Calculated properties

Q: What does HSE06 on r2SCAN geometries give for an O atom (bonded to 2 In, 1 Ga and 1 Zn; 3.32 Å from the defect) at interstitial H (charge -1; as a hydroxyl; nearest metals Ga at 2.5 Å, In at 2.6 Å, In at 2.9 Å, Ga at 2.9 Å and In at 3.0 Å) in low-density amorphous InGaZnO4 (5.24 g/cm³) (remark: such values missed their lab check; a learned potential made the glass; metals trap two of the electrons, and in HSE06 such forms are almost never as stable as charge +1; includes a lasting rearrangement of the glass)?
A: The ¹⁷O C_Q is 2.33 MHz.